Simulation summary

According to r²SCAN, La2Rh2Ga3 in C2/m has a colour CIELAB (L*) of 77, a colour CIELAB (a*) of 2, a colour CIELAB (b*) of 2 and a colour CIELAB (C*) of 3.
According to r²SCAN, DyNi10Si2 in P4/nmm has an absorption of a small sphere in water (400 to 700 nm) of 15 μm²/μm³ and an absorption of a small sphere in water (700 to 1350 nm) of 4.4 μm²/μm³.
According to r²SCAN, Sr2Ni2Zn3 in C2/m has a resistivity times mean free path along worst axis of 26.1 ×10⁻¹⁶ Ω m².
At the r²SCAN level, Ca$_{4}$NpN$_{4}$ in C2/m, No. 12 shows a distance to the next valence band of its spin of 0.07 eV.